First-principles data

crystal & system & functional & remark & Hf 4f7/2 binding energy (referenced to the vacuum level of the adsorbate-free surface, calibrated to one measured line) [eV] \\
\hline
amorphous HfO2 with 6.7 OH per nm² & surface Hf atom (bonded to 6 O and H; 3.0 Å below the adsorbate-free surface's top heavy atom) beside intact adsorbed SiH3Cl, coverage 0.84 per nm² & PBEsol ΔSCF on r2SCAN+rVV10 geometries & its lab check passed, but had no case like this; one small patch, and a learned potential made the glass; its calibration, in a metal, may not carry over; at best metastable, as a reacted form is lower; less sure for a transition metal in a compound & 20.41 \\